Computed values

Al3Hf (I4/mmm) (0.2 at.% excess Hf, D022 structure) was studied in PBEsol + dilute-defect thermodynamics (remark: the same calculation in r2SCAN missed its lab check on diffusion in compounds), where its effective activation energy at 300 °C of diffusion by the Al vacancy, formation plus migration (in the basal plane) equals 3.04 eV, its effective activation energy at 300 °C of diffusion by the Hf vacancy, formation plus migration (in the basal plane) equals 5.50 eV, its effective activation energy at 300 °C of diffusion by the Al antisite-vacancy pair, formation plus migration (in the basal plane) equals 8.36 eV, its effective activation energy at 300 °C of diffusion by the Hf antisite-vacancy pair, formation plus migration (in the basal plane) equals 3.09 eV, its effective activation energy at 300 °C of diffusion by the divacancy, formation plus migration (in the basal plane) equals 5.70 eV and its effective activation energy at 300 °C of diffusion by the Al interstitial, formation plus migration (in the basal plane) equals 2.46 eV.